Simulation summary

With r2SCAN, we obtain for SrMg2Au4 (I4/mmm, tetragonal) a theoretical density of 10.69 g cm⁻³, an energy relative to competing phases of 22 meV per atom, an energy of cohesion of 3.37 eV per atom and a N(E_F) of 0.22 per eV per atom.